{"formula": "clean Pd(111) surface", "case": "surface Pd atom (bonded to H and 9 Pd, and to Si of the adsorbate; 0.1 Å above the adsorbate-free surface's top heavy atom; one of 6 alike) beside reacted trisilylamine (split into H6NSi3 (on Pd) and 3 × H (on Pd)), coverage 0.95 per nm²", "xc": "r2SCAN+rVV10", "remark": "other products may be lower", "interatomic distance between bonded Pd and H atoms [angstrom]": 1.84, "length of the shortest palladium–palladium bond [angstrom]": 2.74, "max. Pd-Pd bond distance [angstrom]": 2.82, "palladium–silicon bond distance to the adsorbate [angstrom]": 2.30}